According to DFT (r2SCAN), the P-doped (10-12)[1-210] symmetric tilt GB in hcp Ru (solute coverage of one atom per 0.69 nm²) (remark: not checked against measurements) has an E(solute at its as-cleaved free-surface site) − E(solute on a substitutional site in bulk Ru) of -1.66 eV.
According to DFT (r2SCAN), W at the coincidence interface of Ru(0001) with β-Si3N4(0001) (one solute atom per 1.58 nm², matched at 25:3 surface cells, rotated by 30°, Si3N4 strained by 2.6% and 2.6%) (remark: not checked against measurements; an idealized interface, with no sites tried inside the Si3N4; may not be fully relaxed) has a free-surface segregation energy of a solute from a substitutional site in bulk Ru to the Ru fracture surface (negative if bound) of -0.46 eV.
According to DFT (r2SCAN), Co at the Ru(0001)/Ti(0001) coincidence interface (1.01 nm² of interface per solute atom, supercell with 16:13 surface cells, rotation angle 13.9°, in-plane strains in Ti of 2.2% and 2.2%) (remark: not checked against measurements; an idealized interface, with no sites tried inside the Ti; the conductor would break within itself first) has a solute segregation energy from a bulk Ru substitutional site to the Ti fracture surface (negative = favourable) of 0.00 eV.
According to DFT (r2SCAN), fluorine at the coincidence-lattice interface of ruthenium (0001) with the titanium-terminated (111) face of TiN (one solute per 1.01 nm² of interface, lattice-matched at 16:13 surface cells with a 13.9° twist, mismatch strain of 0.3% and 0.3% taken up by TiN) (remark: not checked against measurements; an idealized interface, with no sites tried inside the TiN; the conductor would break within itself first) has a free-surface segregation energy of a solute from a substitutional site in bulk Ru to the Ru fracture surface (negative if bound) of -5.06 eV.